Simulation summary

Ga3Ge2 [Cmce] by DFT (r2SCAN) -> magnetic moment 0.0 Bohr magnetons per atom
Cu2InGaSe4 [I-4] by DFT (r2SCAN) -> magnetic moment 0.0 Bohr magnetons per atom
ScCr₂Co [P4mm] by DFT (r2SCAN) -> magnetic moment 0.0 Bohr magnetons per atom
MgZn₄Fe₂O₈ [R3m] by r2SCAN+U -> magnetic moment 0.0 Bohr magnetons per atom
VAsO₄F [P2/c] by r2SCAN+U+rVV10 (remark: the magnetic order is undecided) -> magnetic moment 0.1 Bohr magnetons per atom
ScRhCu₂ [P2₁/m] by DFT (r2SCAN) -> magnetic moment 0.0 Bohr magnetons per atom
CrNiSi₂ [P4/mmm] by DFT (r2SCAN) (remark: the magnetic order is undecided) -> magnetic moment 0.4 Bohr magnetons per atom
SrCd₂Sb₂ [P-3m1] by r2SCAN+rVV10 -> magnetic moment 0.0 Bohr magnetons per atom
NaCaCuCl₄ [P4₁22] by DFT (r2SCAN) -> magnetic moment 0.0 Bohr magnetons per atom
Zn₂Ni₂O₅ [C2/m] by r2SCAN+U -> magnetic moment 0.0 Bohr magnetons per atom
CsRb7Au8 [R-3m] by DFT (r2SCAN) -> magnetic moment 0.0 Bohr magnetons per atom
Ni₃Ga₂As [Pmn2₁] by DFT (r2SCAN) -> magnetic moment 0.0 Bohr magnetons per atom
CrMn₇BeAl₃B₈ [Pmm2] by DFT (r2SCAN) -> magnetic moment 0.0 Bohr magnetons per atom
MnPdGe₂ [P-3m1] by DFT (r2SCAN) -> magnetic moment 0.9 Bohr magnetons per atom
Ni₁₈AlO₃₈ [P-3] by DFT (r2SCAN) -> magnetic moment 0.0 Bohr magnetons per atom
Pt3RhO5 [P42/m] by DFT (r2SCAN) (remark: the magnetic order is undecided) -> magnetic moment 0.3 Bohr magnetons per atom
ZnO [I4/mcm] by DFT (r2SCAN) -> magnetic moment 0.0 Bohr magnetons per atom [observed: ZnO (P63mc): saturation moment per atom 0.0045 μB (298 K, defect-induced, 480 nm sputtered oxygen-tuned film; thicker films diamagnetic, SQUID magnetometry)]
Ru₂Ag₃As₅ [C2/m] by r2SCAN+rVV10 -> magnetic moment 0.0 Bohr magnetons per atom
FeAuSi₂ [P2/c] by DFT (r2SCAN) -> magnetic moment 0.0 Bohr magnetons per atom
Ti₂RuO₇ [Cm] by r2SCAN+rVV10 (remark: the magnetic order is undecided) -> magnetic moment 0.1 Bohr magnetons per atom
Ba₂NiRuTe₆ [P2] by DFT (r2SCAN) (remark: the magnetic order is undecided) -> magnetic moment 0.0 Bohr magnetons per atom
Tl₂SnS₂ [Fddd] by DFT-PBEsol -> magnetic moment 0.0 Bohr magnetons per atom
V₃O₄ [I4₁md] by hybrid DFT (HSE06) -> magnetic moment 0.0 Bohr magnetons per atom
MgSiF6 [P-31c] by DFT (r2SCAN) -> magnetic moment 0.0 Bohr magnetons per atom